Q: What does B3LYP-D4/C-PCM with no outer waters give for the [Ge(C₃H₂O₄)₂(OH)(H₂O)]⁻ anion in water (octahedral, singlet, ligand bound by 4 carboxyl O; ligand, in any protonation state: malonate)?
A: The highest ν_harm is 3798 cm-1.

Task: estimate the r²SCAN+rVV10 on rev-vdW-DF2 geometries result for an ordered monolayer of the carboxylic acid C13H26O2 (R-COOH → RCOO* + H*, R = dodecyl, H* on a surface anion) on bare β-Ga2O3(010) (remark: this kind of calculation missed its lab check).
Answer: surface coverage that minimizes the energy per molecule (out of 1.46, 2.91 and 4.37) 1.46 molecules/nm²

Q: What does r²SCAN on HSE06 geometries give for a substitutional osmium impurity at the zirconium site (Os(Zr)) in m-ZrO₂ (charge +1, spin 3/2, about C1 symmetry, nucleus: Zr with 7 O at 2.04 to 2.25 Å, 3.22 Å from the atom with the most spin) (remark: not checked against measurements; the sign means little, as η is near 1)?
A: The quadrupolar coupling constant of ⁹¹Zr is -18.2 MHz.

Q: What does RPBE//rev-vdW-DF2 give for the reaction HfCpNCl2* → HfNCl2* + (Cp)* on Hf/N-terminated HfN(100) (remark: the saddle is mainly another motion than the bond's breaking)?
A: The Ea from the adsorbed reactant is 1.57 eV.

Q: What does r²SCAN+rVV10 on rescaled r²SCAN geometries give for interstitial N in WSi2 (I4/mmm) (most stable site, N next to 2 Si and 2 W, N taken from NH3 with release of H2) (remark: not checked against measurements)?
A: The dissolution energy neglecting zero-point vibrations is 4.11 eV and the heat of solution with the ZPE correction calculated in r2SCAN is 3.72 eV.

Task: estimate the rev-vdW-DF2//r²SCAN+rVV10 result for hydroxylated monoclinic HfO₂(001) (7.6 bridging OH per nm²) with adsorbed F₂ (molecularly adsorbed at 0.95 per nm²) (remark: not checked against measurements; at best metastable, as a reacted form is lower in r2SCAN+rVV10).
Answer: adsorption energy (negative if bound) -0.24 eV

Q: What does r²SCAN on HSE06 geometries give for a calcium–nitrogen defect pair (Ca(Al)–N(O)) in α-Al₂O₃ (R-3c, #167) (charge -1, spin 1/2, about C1 symmetry, nucleus: Al with 5 O at 1.87 to 1.99 Å and 1 N at 1.90 Å, 1.9 Å from the atom with the most spin) (remark: the isotropic part lacks core polarization)?
A: The isotropic component of the aluminum-27 hyperfine interaction is -31.8 MHz and the ²⁷Al dipolar hyperfine coupling b (A∥ = a_iso + 2b) is 0.97 MHz.

Q: What does HISS give for Be on Ga's site next to Mg on Ga's site in wurtzite GaN (P63mc) (net spin 0 μB at charge 0 and 1 μB at charge -1) (remark: one charge is never the lowest (negative U); the spin is unsure; one vibration describes it poorly; from an extrapolated curve; such values missed their lab check)?
A: The Huang–Rhys factor S for relaxation in charge state 0 from the geometry of charge state -1 is 25 and the Huang–Rhys factor S for relaxation in charge state -1 from the geometry of charge state 0 is 72.

Q: What does HSE06 ΔSCF on r²SCAN+rVV10 geometries give for a C atom (bonded to H and 2 C; one of 3 alike) of intact adsorbed pyridine on hydroxylated (001) face of anatase-phase TiO₂ bearing 4.7 terminal OH groups per square nanometer (adsorbate coverage of 0.78 per nm²) (remark: the real surface's full reconstruction is left out)?
A: The C 1s binding energy (referenced to the vacuum level of the adsorbate-free surface, calibrated to one measured line) is 290.72 eV.

Task: estimate the TASK result for As on Ga's site near the interface of Al2O3 on In0.5Ga0.5As(110) (5.0 Å into the In0.5Ga0.5As from interface 2, the lower (110) face of In0.5Ga0.5As against Al2O3, at a site bonded to 4 As) (remark: one site in one model; shallow levels aren't counted).
Answer: thermodynamically stable charge state for EF at the In₀.₅Ga₀.₅As valence band maximum 2 e and stable charge state at the CBM of In₀.₅Ga₀.₅As 0.00 e

Task: estimate the RPBE result for fluorite CoSi₂ Σ5 (310)[001] symmetric tilt grain boundary with Ru replacing Co (GB solute coverage = 1.12 atoms nm⁻²) (remark: not checked against measurements; a lower structure may exist).
Answer: minimum E_seg with respect to an equivalent bulk CoSi₂ site (negative if bound) -1.14 eV

Task: estimate the DFT (r2SCAN) result for a Zn atom (bonded to 4 O; 3.16 Å from the defect) at an O vacancy with one H 2.4 Å away (charge -1; as H on metal; the missing O was bonded to 4 Zn; the metals nearest to the vacant site are Zn at 1.6 Å, Zn at 1.6 Å, Zn at 1.8 Å, Zn at 2.3 Å and Zn at 3.2 Å) in gallium zinc oxide (amorphous, 1 Ga per 5 Zn) (remark: not checked against measurements; a learned potential made the glass; the structure isn't a minimum in HSE06; it may ionize in a larger cell; metals trap two of the electrons, and in HSE06 such forms are almost never as stable as charge +1; without the cell's charged background, about 0.2 eV higher per unit of positive charge; with the core hole its sign may differ).
Answer: initial-state Zn 1s core-level shift (CLS) from the mean Zn binding energy in the defect-free film -0.55 eV and initial-state Zn 1s core-level binding energy shift relative to the same atom in the defect-free structure 0.14 eV

Q: What does r²SCAN on HSE06 geometries give for an yttrium–vacancy defect pair (Y(Zr)–V(O)) in ordered Hf₀.₅Zr₀.₅O₂ (Pc, #7) (polar orthorhombic phase, Hf and Zr in alternate (001) planes, charge 0, spin 1/2, on the O site with 1 Hf and 2 Zr at a mean 2.11 Å, about C1 symmetry, nucleus: Zr with 6 O at 2.01 to 2.25 Å, 3.59 Å from the atom with the most spin) (remark: the isotropic part lacks core polarization; in a test radical the isotropic part was over 25% off the all-electron value)?
A: The Zr-91 spin-dipolar hyperfine constant A_dip (A∥ = A_iso + 2A_dip) is -10.3 MHz.

Task: estimate the r²SCAN+rVV10 result for polar orthorhombic Hf₀.₅Zr₀.₅O₂ with Ti substituting for 12.5% of the cations (film orientation (001), biaxial strain -2%, alloy model: one Hf₁₄Zr₁₄Ti₄O₆₄ SQS, domain state: single, tensor axes: 1 = long axis, 3 = P direction from the fluorite reference) (remark: not checked against measurements).
Answer: C11 444 GPa, C22 402 GPa, C33 411 GPa, C23 148 GPa, C13 129 GPa and C12 189 GPa

Q: What does DFT (r2SCAN) give for an O atom (bonded to 1 In and 2 Ga at 1.85 to 2.25 Å) in amorphous oxide with a metal composition of In:Ga:Zn = 2:3:1 (pristine, quenched model 6) (remark: such values missed their lab check; a learned potential made the glass)?
A: The ¹⁷O C_Q is 4.06 MHz and the asymmetry parameter of the nuclear quadrupole interaction is 0.39.

Q: What does DFT (r2SCAN) give for an O atom (bonded to 3 Ga; 3.12 Å from the defect) at an O vacancy holding two H (charge 0; as two H on metals; the missing O was bonded to 2 Ga and 2 Zn; nearest metals Ga at 2.2 Å, Ga at 2.4 Å, Zn at 2.5 Å, Zn at 2.6 Å and Ga at 3.6 Å) in amorphous Ga-Zn oxide (Ga:Zn = 2:1) (remark: not checked against measurements; a learned potential made the glass; with the core hole its sign may differ)?
A: The initial-state O 1s core-level shift (CLS) from the mean O binding energy in the defect-free film is 0.26 eV and the initial-state O 1s core-level binding energy shift relative to the same atom in the defect-free structure is -0.15 eV.

Q: What does DFT (r2SCAN) give for N on C's site with added H near the interface of nitrided SiO2 on the polar faces of 4H-SiC (1.4 Å deep on the 4H-SiC side of interface 1, nitrided SiO₂/Si-face 4H-SiC(0001)) (remark: one site in one model; one charge is only metastable; its depth differs with its charge; the same calculation in HSE06 missed its lab check)?
A: The ε(+2/+1) − E_VBM, 4H-SiC is 2.67 eV.

Task: estimate the DFT (r2SCAN) result for an O atom (bonded to 3 In at 2.05 to 2.21 Å) in indium zinc oxide (amorphous, 1 In per 1 Zn) (pristine, quenched model 7) (remark: such values missed their lab check; a learned potential made the glass).
Answer: ¹⁷O C_Q 5.17 MHz and asymmetry parameter of the nuclear quadrupole interaction 0.25

Q: What does optB88-vdW//rev-vdW-DF2 give for the dissociation of SiHBr₂* into SiBr₂* and H* on Si-terminated hexagonal MoSi₂(10-11) (remark: not checked against measurements; the surface itself rearranges; a bond is so stretched that an adsorbate may be little more than its pieces)?
A: The surface reaction energy ΔE, each adsorbate in its own cell is -0.51 eV.

Task: estimate the r²SCAN+rVV10 result for the reaction PH2C(CH3)3(g) → PH2* + C(CH3)3* (dissociative adsorption; PH2 goes to the Ge rest atom and C(CH3)3 to the Ge adatom) at an adatom and the nearest rest atom (bare Ge and bare Ge) on clean Ge(111)-2×2 with adatoms (1.66 nm² cell) (remark: this method missed its lab check on barriers).
Answer: transition-state energy relative to the adsorbed state 1.47 eV, transition state energy with respect to the isolated reactants 0.65 eV and ΔE‡_overall, largest rise from any state to a subsequent one 1.47 eV

Task: estimate the rev-vdW-DF2 with HSE06 band edges result for a substitutional niobium impurity at the antimony site (Nb(Sb)) in orthorhombic Sb₂S₃ (at the 4c position, 5 × S at ⟨d⟩ = 2.70 Å, Δμ = 0 for every species exchanged, relative to its elemental phase) (remark: not checked against measurements).
Answer: formation energy with the Fermi level at midgap -1.21 eV and stable charge state q at midgap EF 2 e

Q: What does DFT (r2SCAN) give for brittle cleavage on a (111) plane containing an interstitial carbon layer in cubic Ir (Fm-3m, #225) (C coverage 3.91 atoms nm⁻² or 1 per 4 primitive 1×1 cells of the plane, no net cell charge, cut through a 2.22 Å interlayer gap, C embedded in the bulk before separation)?
A: The q_Bader(C) is -0.65 e, the minimum C-Ir distance is 2.039 angstrom and the expansion perpendicular to the sheet is 0.23 angstrom.

Task: estimate the rev-vdW-DF2 result for adsorbed COOH on Mo(321) with preadsorbed (CH₃)₃CN at 3.0 per nm² (supercell area of 1.67 nm²) (remark: this method missed its lab check on clean surfaces; the layer rearranges into a lower form than its reference; the search may have missed a lower arrangement of the layer).
Answer: ΔEf (vs. H₂O(g), CH₄(g), H₂(g)) 0.66 eV

Task: estimate the PW6B95-D3(BJ)//ωB97X-D3(BJ) result for the gas-phase proton-transfer reaction RuCl₄ + HCOOH → Ru(HCOO)Cl₃ + HCl (remark: the same calculation in ωB97M-V missed its lab check on activation energies; a ground state's spin is unsure).
Answer: H(TS) − H(separated reactants) at 298 K on the singlet (S = 0) surface 45.7 kJ/mol

Task: estimate the HSE06 ΔSCF on r²SCAN+rVV10 geometries result for an N atom (in a molecule with no bond to the surface; bonded to 2 C and Ta; N-C 1.45 to 1.46 Å, N-Ta 1.98 Å) of intact adsorbed Ta(NMe2)5 on β-Si₃N₄ (0001) with surface densities of 6.0 nm⁻² for NH₂ and 6.0 nm⁻² for NH (adsorbate coverage of 0.67 per nm²) (remark: not checked against measurements).
Answer: core-level N 1s binding-energy shift (relative to N bonded to 2 C and Ta in gaseous Ta(NMe2)5, 1.45, 1.45 and 1.98 Å from its heavy neighbours) -0.96 eV

Task: estimate the LAK on r²SCAN geometries result for P-4m2 GaAlAs₂ with 6.8×10²⁰ S atoms/cm³ occupying 3.12% of the As positions (non-SOC calculation, ordered alloy host at its undoped r2SCAN lattice constants, periodic neutral impurity array) (remark: not checked against measurements).
Answer: electron–dopant scattering potential (rms matrix element × cell volume) for states 1.11 Å⁻¹ apart and 0.00 eV from the band edge 100 eV Å³

Q: What does r²SCAN with HSE06 band edges give for vanadium (V, which isn't a vacancy) on Ga's site in CuAu-ordered GaAlAs2 (P-4m2) (an ordered alloy) (remark: this method missed its lab check)?
A: The upper limit of the stable charge-state range is 0.00 e and the q_min (lowest stable charge state) is -1 e.

Task: estimate the DFT (LDA) result for 2D NbOCl₂ (monolayer, NbOI₂ prototype) (at +4% strain along the halogen-bridged axis with the other axis held, in a form with the cell's two metals shifted opposite ways, on the polar form's lattice) (remark: not checked against measurements).
Answer: E_rel (reference: polar structure) 1.1 meV per 8-atom cell

Q: What does HSE06+D3(BJ)//r²SCAN+rVV10 give for a single Co adatom on monolayer MoTe₂ (not reacted with the substrate) (remark: the same calculation in r2SCAN+rVV10 missed its lab check; an atom lies within the surface)?
A: The adatom binding energy Eb, free-atom reference (positive = bound) is 2.50 eV.

Task: estimate the HISS result for a regular Ge-Ge bond with added H near the interface of nitrided GeO2 on Ge(001) (1.1 Å into the Ge from interface 2) (remark: one site in one model; the passivant doesn't stay bonded at the defect; the defect moves or rebonds away from this site; its depth differs with its charge; not checked against measurements).
Answer: energy gained on binding a free hydrogen atom when the Fermi level lies at the conduction band minimum of germanium 2.23 eV

Task: estimate the BEEF-vdW on rev-vdW-DF2 geometries result for an ordered monolayer of the sulfonic acid C8H18O3S (R-SO3H → RSO3* + ½ H2, R = octyl) on bare Pt(111) substrate (remark: this kind of calculation missed its lab check; at one density or more, includes a rearrangement of the surface).
Answer: surface coverage that minimizes the energy per molecule (out of 3.75, 4.28 and 5) 4.28 molecules/nm²

Q: What does rev-vdW-DF2 give for Mo(NH₂)(CO)₄ on Mo/N-terminated β-Mo₂N(001) (remark: a ligand is bound by another atom than usual)?
A: The q_ads (Bader) is -1.83 e and the work-function difference between the surface with and without the adsorbate, one adsorbate per 1.62 nm² is 0.38 eV.